Calculated properties

Ir2ReO6 [P42/mnm], (112) surface / r²SCAN / specific surface energy 1.81 J/m²
CaB₆ [Pm3̄m] / QSGW / computed VBM–CBM gap 0.93 eV; vs measured: band gap = 1.0 eV (at X point, approximate, ARPES)
SrAs3 [C2/m] / r2SCAN+rVV10 / ρ_calc 5.19 g/cc / energy relative to competing phases -49 meV per atom / cohesive energy Ec 3.53 eV per atom / DOS at EF 0.06 per eV per atom
ordered TiGe₀.₂₅Si₁.₇₅ [P1̄] / r²SCAN / ρ_calc 4.42 g/cc / energy relative to competing phases 21 meV per atom / cohesive energy Ec 5.13 eV per atom / DOS at EF 0.23 per eV per atom
ordered BeSe₀.₂₅S₀.₇₅ [P4̄3m], P_S center / the study of a defect in HSE06 (with r2SCAN+rVV10's lattice and size correction) / EC − ED (HSE06) 3.35 eV / HSE06 acceptor ionisation energy of the defect, measured from the top of the valence band 1.21 eV / ionisation energy of the defect's deepest level with respect to the nearer band edge (HSE06) 1.21 eV
LiNdSi [P4/nmm] / vdW-DF-cx / ρ_calc 4.73 g/cc / energy relative to competing phases 27 meV per atom / DOS at EF 0.34 per eV per atom
Al₂GeS₂ [P3̄m1] / r2SCAN+D4 / modulus of rigidity 22 GPa / Young's modulus 54 GPa
Ta2Ge2C [P63/mmc] / r²SCAN / net magnetic moment μ 0.00 μ_B/atom
Co₁₅Pt₅Cu₇Ge [P3̄m1] / r²SCAN / E_form -0.06 eV per atom
Gd₂Co₂I [P6₃/mmc] / r²SCAN / V/N 23.8 Å^3/atom
BaSr3Te2Se2 [R3m] / r²SCAN / V/N 35.6 Å^3/atom
CuInAsO₃I [P1̄], N_O center / r2SCAN+rVV10, against HSE06's band edges / N acceptor level above the valence band maximum 0.15 eV / depth ΔE of the deepest defect level from the closer of Ec and Ev 0.15 eV
SrLa5Al8Th2O24 [P-4m2], (211) surface / r²SCAN / specific surface energy 1.49 J/m²
Fe₂Pd₂PtAl [P2/m] / r²SCAN / modulus of rigidity 68 GPa / Young's modulus 182 GPa
AlCr2O6 [P42/mnm] / r²SCAN / net magnetic moment μ 0.33 μ_B/atom
L1₁-ordered PtCu / r²SCAN / ρ_calc 15.77 g/cc / energy relative to competing phases -24 meV per atom / cohesive energy Ec 4.97 eV per atom / DOS at EF 0.38 per eV per atom; vs measured: PtCu (rhombohedral mineral, R-3m): density = 15.63 g/cm³ (calculated from X-ray cell)
Li₃Ti₆B₁₄ [R3̄m], face: (0 0 1), rich: Li / r²SCAN / (001) surface energy γ for the lowest-energy termination at the lithium-rich limit 0.16 J/m² / WF of the (001) termination with the lowest surface energy at the Li-rich chemical potential limit 2.72 eV
La₂Pd₂Sn [P4/mbm] / r²SCAN / net magnetic moment μ 0.00 μ_B/atom
MgB₂N₂ [R3̄m] / HISS / computed Eg (HISS) 3.72 eV / computed smallest vertical gap relative to the band gap Eg, both from HISS 2.71 eV
Ta₆B₄C₅ [C2/m] / r²SCAN / bulk elastic modulus 318 GPa
PbGeO4 [I41/a] / r²SCAN / E_form -1.33 eV per atom
MgBe₃S₄ [Pmn2₁] / r²SCAN / average electron effective mass 0.50 m_0
KYAu₄ [P6/mmm] / r²SCAN / net magnetic moment μ 0.00 μ_B/atom
La₂Mo₂O₉(011) [P1] / r²SCAN / specific surface energy 0.59 J/m²